Simulation summary

GeC2Si3N8 (Pm) by LDA (remark: doubtful: the cell and its end members may not have kept one structure) -> formation energy referenced to the Pm phases of Ge3Si3N8 and C3Si3N8 -32.85 meV atom⁻¹